First-principles data

triclinic Li6Ir2O7 in #2; r2SCAN; principal EFG component V_zz at the Ir site -26.4 ×10²¹ V/m²; EFG asymmetry (Ir) 0.51; magnitude of the Ir quadrupole coupling constant 520 MHz; Ir NQR frequency ν_NQR (highest line) 271 MHz
orthorhombic TiCoNiPt in #47; r2SCAN + SOC; Ni orbital magnetic moment (spin quantization axis along b) 0.008 μB
tetragonal Li2RhF6 in #136, neutral V(Rh), at the Rh-rich extreme; r2SCAN (remark: ends as another defect, in which one Li atom has moved into the empty site); defect formation enthalpy ΔH_f 9.4 eV
orthorhombic Y7Ni2Se2 in #44; r2SCAN; principal EFG component V_zz at the Ni site 5.08 ×10²¹ V/m²; EFG asymmetry (Ni) 0.36; magnitude of the Ni quadrupole coupling constant 19.9 MHz; Ni NQR frequency ν_NQR (highest line) 10.2 MHz
orthorhombic Ra2In2O5 in #46, Cl(O), 8c site (0.14, 0.05, 0.48), most favorable growth conditions for this defect; r2SCAN with HSE06 band edges; formation energy E_f of the defect with charge +1 for a Fermi level at the top of the valence band -0.30 eV
Ca4GeN4 in P21/c, interstitial N; r2SCAN with HSE06 band edges (remark: further charges may be stable); (3+/2+) level relative to the valence band maximum 0.03 eV; (3+/2+) level's depth below the conduction band minimum 2.43 eV; (2+/1+) level relative to the valence band maximum 0.51 eV
TlAgSe2 in P-31m; LAK; net spin moment 0.0 μ_B/atom
tetragonal ScIr2Al in #123; r2SCAN; magnitude of the Ir quadrupole coupling constant 115 MHz; Ir NQR frequency ν_NQR (highest line) 57.6 MHz